DFT results

We ran r2SCAN on CrMgAs (space group Amm2, orthorhombic) and found that its mass density is 4.79 g/cm3, its energy relative to competing phases is 132 meV atom⁻¹, its energy of cohesion is 3.09 eV atom⁻¹ and its N(EF) is 0.01 per eV per atom.
We ran rev-vdW-DF2 on SiAs4Te7 (space group P-3m1, trigonal) and found that its mass density is 6.17 g/cm3.
We ran r2SCAN on double perovskite Ba2YSbO6 (space group Fm-3m) and found that its mass density is 6.44 g/cm3, its energy relative to competing phases is -110 meV atom⁻¹ and its energy of cohesion is 5.73 eV atom⁻¹.
We ran r2SCAN on Pt2Ta (space group Cmcm, orthorhombic) and found that its mass density is 19.62 g/cm3, its energy relative to competing phases is -64 meV atom⁻¹, its energy of cohesion is 7.26 eV atom⁻¹ and its N(EF) is 0.35 per eV per atom.
When Mg2LaH7 (space group P41212, tetragonal) is calculated with r2SCAN, the mass density is 3.38 g/cm3, the energy relative to competing phases is 0 meV atom⁻¹ and the energy of cohesion is 2.80 eV atom⁻¹. Experiment gives it a density of 3.349 g/cm³.
We ran r2SCAN on RuCeGe5 (space group I4/mcm, tetragonal) and found that its mass density is 7.72 g/cm3, its energy relative to competing phases is 45 meV atom⁻¹, its energy of cohesion is 4.64 eV atom⁻¹ and its N(EF) is 0.44 per eV per atom.
We ran r2SCAN on Al3Co2 (space group P-3m1, trigonal) and found that its mass density is 4.93 g/cm3, its energy relative to competing phases is 127 meV atom⁻¹, its energy of cohesion is 4.40 eV atom⁻¹ and its N(EF) is 0.69 per eV per atom.
We ran r²SCAN+rVV10 on 2H-niobium diselenide and found that its mass density is 6.14 g/cm3, its energy relative to competing phases is -46 meV atom⁻¹, its energy of cohesion is 5.07 eV atom⁻¹ and its N(EF) is 0.28 per eV per atom. In experiments on it, the density is 6.3 g/cm³.
We ran r2SCAN on Heusler CrRu2Ge and found that its mass density is 10.23 g/cm3, its energy relative to competing phases is -165 meV atom⁻¹ and its energy of cohesion is 5.29 eV atom⁻¹.
When Mn4ZrSi2 (space group P42/mnm, tetragonal) is calculated with r2SCAN, the mass density is 6.14 g/cm3, the energy relative to competing phases is 39 meV atom⁻¹, the energy of cohesion is 4.44 eV atom⁻¹ and the N(EF) is 0.49 per eV per atom.
When V4SiC2 (space group Cmcm, orthorhombic) is calculated with r2SCAN, the mass density is 5.59 g/cm3, the energy relative to competing phases is 54 meV atom⁻¹, the energy of cohesion is 6.12 eV atom⁻¹ and the N(EF) is 0.53 per eV per atom.
When CuV4O11 (space group Cm) is calculated with r²SCAN+U, the mass density is 4.01 g/cm3 and the energy relative to competing phases is 33 meV atom⁻¹.
When ScNiSi3 (space group Cmmm) is calculated with r2SCAN, the mass density is 4.14 g/cm3, the energy relative to competing phases is -22 meV atom⁻¹, the energy of cohesion is 5.18 eV atom⁻¹ and the N(EF) is 0.24 per eV per atom. In experiments on ScNiSi3 (Amm2), the density is 4.09 g/cm³ (measured density).
When Ir2NiSe4 (space group C2/m, monoclinic) is calculated with r2SCAN, the mass density is 9.49 g/cm3, the energy relative to competing phases is 95 meV atom⁻¹, the energy of cohesion is 4.42 eV atom⁻¹ and the N(EF) is 0.09 per eV per atom.
We ran r2SCAN on Hf3Se4 (space group Cmmm) and found that its mass density is 9.33 g/cm3, its energy relative to competing phases is 148 meV atom⁻¹, its energy of cohesion is 5.45 eV atom⁻¹ and its N(EF) is 0.46 per eV per atom.
We ran r²SCAN+U on NaLi2CuCO7P (space group P21/m, monoclinic) and found that its mass density is 3.12 g/cm3 and its energy relative to competing phases is 31 meV atom⁻¹.
We ran r2SCAN on Cd3SiO5 (space group P4/nmm) and found that its mass density is 6.35 g/cm3, its energy relative to competing phases is 1 meV atom⁻¹ and its energy of cohesion is 4.32 eV atom⁻¹.
We ran r²SCAN+rVV10 on calcium oxide and found that its mass density is 3.41 g/cm3, its energy relative to competing phases is -976 meV atom⁻¹ and its energy of cohesion is 5.81 eV atom⁻¹. Experiment gives it a density of 3.37 g/cm³ (lime) and a cohesive energy of 1061 kJ/mol (atomization energy of the solid, per formula unit).
When Zn2SnSiAs4 (space group I-4) is calculated with r²SCAN+rVV10, the mass density is 5.20 g/cm3, the energy relative to competing phases is 7 meV atom⁻¹ and the energy of cohesion is 3.24 eV atom⁻¹.
We ran r2SCAN on chalcopyrite CuTlS2 (space group I-42d, tetragonal) and found that its mass density is 6.19 g/cm3, its energy relative to competing phases is 1 meV atom⁻¹, its energy of cohesion is 3.29 eV atom⁻¹ and its N(EF) is 0.02 per eV per atom. Experimentally, it has a density of 6.32 g/cm³ (chalcopyrite).
When rock-salt strontium selenide (space group Fm-3m, cubic) is calculated with r2SCAN, the mass density is 4.48 g/cm3 and the energy of cohesion is 4.54 eV atom⁻¹. In experiments on it, the density is 4.53 g/cm³ (NaCl type, calculated (X-ray) density) and the cohesive energy is 776 kJ/mol (heats of formation).
We ran r²SCAN+rVV10 on AlYTeO6 (space group P-31c, trigonal) and found that its mass density is 5.32 g/cm3, its energy relative to competing phases is -5 meV atom⁻¹ and its energy of cohesion is 5.74 eV atom⁻¹.
When Bi4O7 (space group P-1, triclinic) is calculated with r²SCAN+rVV10, the mass density is 9.32 g/cm3, the energy relative to competing phases is -9 meV atom⁻¹ and the energy of cohesion is 4.00 eV atom⁻¹.
When ZnNbTi2 (space group I4/mmm, tetragonal) is calculated with r2SCAN, the mass density is 6.42 g/cm3, the energy relative to competing phases is 55 meV atom⁻¹, the energy of cohesion is 4.40 eV atom⁻¹ and the N(EF) is 0.85 per eV per atom.